According to TASK, arsenic vacancy near the HfO$_{2}$/GaAs(110) interface (7.1 Å into the GaAs from interface 1, the upper (110) face of GaAs against HfO$_{2}$, site bonded to 4 Ga) (remark: one site in one model; shallow levels aren't counted; the defect moves or rebonds away from this site) has a lowest-energy charge state with the Fermi level at the GaAs valence band edge of 1 e and a stable charge state for the Fermi level at the GaAs conduction band minimum of -3 e.
At the ωB97M-V/C-PCM//B3LYP-D4 level, the aqueous cleavage of the Si-Si bond of SiH2(SiH3)-SiH3 (a cluster model of silicon) by HF (6 further explicit waters, etchant at 1 mol/L, associative path) (remark: this method missed its lab check; the change with temperature is unreliable) shows a log10(k$_{Eyring}$/s⁻¹) per bond at 80 °C with 1 mol/L etchant of -5.3.
According to HSE06 on r²SCAN geometries, an O atom (bonded to 3 Ga at 1.85 to 1.92 Å) in indium gallium oxide (amorphous, 1 In per 2 Ga) (melt-quench model no. 4, without defects) (remark: such values missed their lab check; a learned potential made the glass) has a nuclear quadrupole coupling constant C_Q of ¹⁷O of 6.69 MHz.
At the HSE06 at r²SCAN's lattice level, a pair made of N at the O position and an O vacancy (NO–VO) in alpha-aluminium oxide (R-3c) (charge +3, C2 symmetry, local vibrational mode: the only one) (remark: its lab check passed, but had no case like this) shows a harmonic vibrational wavenumber of 1039 cm⁻¹.
According to ωB97M-V/SMD//B3LYP-D4 with no outer waters, [Ce(CH$_{4}$N$_{2}$O)(H$_{2}$O)$_{7}$]3+ in water (dodecahedral, doublet, ligand bound by 1 carbonyl O; ligand, in any protonation state: urea) has a Ce IAO atomic charge of 1.54 e, an intrinsic atomic orbital charge on the urea ligand of 0.25 e, a mean IAO fragment charge per aquo ligand of 0.17 e, a maximum hydrogen IAO charge of 0.433 e and a net spin population (α − β) on Ce of 1.01.
According to RPBE//rev-vdW-DF2, Ru(CO)$_{4}$* → Ru(CO)$_{3}$* + CO* on Ru(0001) with 7.9 CO/nm² preadsorbed (simulation cell of 1.02 nm² in the surface plane) (remark: only an estimate, as no saddle converged) has an E$_{a}$,app (from the gas-phase reactant) of -0.04 eV.
According to harmonic transition-state theory on RPBE//rev-vdW-DF2, the reaction Rh(C2H4)2(acac)* → Rh(C2H4)2* + acac* on Rh(111) precovered with 5.7 NH per nm² (1.57 nm² cell, acac: acetylacetonate) (remark: the barrier may be far too high, as the path may not begin at the reactant's lowest pose; may be too fast, as any rise to the separated fragments isn't counted; the reactant is unbound in this method, so this means little) has a decadic logarithm of the forward rate coefficient in s⁻¹ at 200 °C of -16.0, a decadic logarithm of the forward rate coefficient in s⁻¹ at 300 °C of -11.2 and a decadic logarithm of the forward rate coefficient in s⁻¹ at 400 °C of -7.8.
At the r²SCAN+rVV10//rev-vdW-DF2 level, SiHI2 adsorbed on Si-terminated CoSi2(111) precovered with 1.3 iPr-amd per nm² (1.49 nm² cell, iPr-amd: N,N'-diisopropylacetamidinate) (remark: the same calculation in rev-vdW-DF2 missed its lab check on clean surfaces) shows a reaction energy to form it from the gases HI, SiH$_{4}$ and H$_{2}$ of -2.51 eV.
At the r²SCAN+rVV10 level, Co4 cluster adsorbed on clean AlN(10-10) (most stable 3D or vertical isomer) shows a shortest Co-Co bond length in the cluster of 2.23 Å, a d$_{min}$ to surface N of 1.89 Å, a Q$_{Bader}$ of the cluster of -0.18 e, a net Hirshfeld spin moment of the cluster of 8.0 Bohr magnetons and a cluster adhesion energy referenced to the unrelaxed gas-phase cluster in its supported shape (positive means bound) of 6.12 eV.
According to PBEsol on r²SCAN geometries, Sc migration by the vacancy mechanism in Ti2AlN (P63/mmc) (on Al's site, paired with a vacancy of Al) (remark: the same calculation in r2SCAN missed its lab check; an upper bound; diffusion in real samples may be far faster) has a diffusion activation energy at the equilibrium vacancy concentration, bulk Al reference of 3.95 eV.
At the HISS level, Se at the O position (SeO) in wurtzite zinc monoxide (net spin moment: 0 μB for charge +2, 1 μB for charge +1) (remark: one vibration describes it poorly; such values missed their lab check) shows a ħΩ (charge +2, +2/+1 configuration coordinate) of 46 meV and a ħΩ (charge +1, +2/+1 configuration coordinate) of 30 meV.
At the hybrid DFT (HSE06) level, a pair made of N at the O position and Sc at the Zr position (NO–ScZr) in monoclinic zirconium oxide (-1 charge state, spin-1/2, at the O site with 4 Zr neighbors at an average distance of 2.21 Å, near-C1 symmetry) (remark: this charge is never the stable one) shows a summed spin population Σρ(N) of 0.81 electrons, a summed spin population Σρ(O) of 0.18 electrons, a summed spin population Σρ(Sc) of 0.02 electrons and a summed spin population Σρ(Zr) of -0.01 electrons.
According to G0W0@ωB97X-D3(BJ)//ωB97X-D3(BJ), gaseous Co(MeCp)(C4H6) (name: (butadiene)(methylcyclopentadienyl)cobalt) (remark: not checked against measurements) has a binding energy of occupied level 1, counted from the highest, with levels of like energy grouped of 7.2 eV, a binding energy of occupied level 2, counted from the highest, with levels of like energy grouped of 7.5 eV, a binding energy of occupied level 3, counted from the highest, with levels of like energy grouped of 8.2 eV, a binding energy of occupied level 4, counted from the highest, with levels of like energy grouped of 8.2 eV, a binding energy of occupied level 5, counted from the highest, with levels of like energy grouped of 8.6 eV and a binding energy of occupied level 6, counted from the highest, with levels of like energy grouped of 9.1 eV.
According to rev-vdW-DF2, Hf(HCl)CpNCl2 adsorbed on Hf/N-terminated HfN(100) (remark: an adsorbate's ring lies on the surface, and has nearly left its metal; some starts fell apart, so it may be short-lived) has a closest Hf(ads)–N(surf) contact of 2.21 Å, a shortest Hf-Hf bond length at the adsorbate/surface interface of 3.01 Å, a closest C(ads)–Hf(surf) contact of 2.38 Å, a closest Cl(ads)–Hf(surf) contact of 2.58 Å, a closest N(ads)–Hf(surf) contact of 1.98 Å and a maximum C–C bond distance in the adsorbate of 1.49 Å.
According to optB86b-vdW on r²SCAN geometries, solute Ge atoms in ditantalum carbide (P-3m1) (Δμ$_{i}$ ≤ 0 and vacancy E$_{f}$ ≥ 0 as the only bounds on the rich limits, no limits from other compounds) (remark: the same calculation in r2SCAN missed its lab check) has an equilibrium activation energy for diffusion by the Ta vacancy mechanism, relative to its most stable site (Ta-rich limit) of 8.55 eV and an activation energy for Ta-vacancy-mediated diffusion at equilibrium under C-rich conditions, referenced to the most stable site of 7.25 eV.
At the RPBE on rescaled rev-vdW-DF2 geometries level, inward diffusion of O at the Mo/Si-terminated tetragonal MoSi$_{2}$(110) surface (most weakly bound atom of a 9.3 atoms/nm² O adlayer (5 per cell), the rest remaining adsorbed, from its most stable subsurface site within 2.15 Å of the surface to its most stable site at a depth of 2.15–4.3 Å) (remark: not checked against measurements; metastable, as a structure with a displaced host atom lies lower; the saddle leads to a state with a displaced host atom; not the effective barrier, as the route passes a lower minimum that would trap the atom) shows a transition-state energy relative to the initial state, excluding zero-point energy of 2.54 eV.